DFT results

At the HSE06 level, La2YScO6 in P-6m2 shows a mixing enthalpy with respect to P6̄m2 LaScO₃ and P6̄m2 LaYO₃ of 15.34 meV/atom.